Crystal & Symmetry & Method & Cell volume per atom [A^3/atom] \\
\hline
BaSrZnTeO6 & F-43m, #216 & LDA+U & 13 \\